DFT results

HSE06 on r²SCAN geometries run on amorphous InGaZnO4 with a low mass density of 4.75 g cm⁻³, O atom (bonded to 3 In; 3.05 Å from the defect) at interstitial H (charge +1; as a hydroxyl; nearest metals Zn at 2.4 Å, Ga at 2.5 Å, Ga at 2.6 Å, In at 2.8 Å and In at 3.0 Å) (remark: such values missed their lab check; a learned potential made the glass; includes a lasting rearrangement of the glass) finished: C_Q(¹⁷O) = 5.89 MHz
HSE06 ΔSCF on r²SCAN+rVV10 geometries run on dehydrated a-SiO2 surface carrying free OH groups (1.4 per nm²) alongside strained, exposed Si atoms, Si atom (in C3H7Cl2Si; bonded to C and 2 Cl, and to O of the surface) of reacted Si(nPr)Cl3 (split into C3H7Cl2Si (on O) and Cl (on Si)), surface coverage 0.69 nm⁻² (remark: not checked against measurements; one small patch, and a learned potential made the glass; the surface is metastable, as it has a lower form; other products may be lower) finished: core-level Si 2p3/2 binding-energy shift (relative to Si bonded to C and 3 Cl in gaseous Si(nPr)Cl3) = -0.56 eV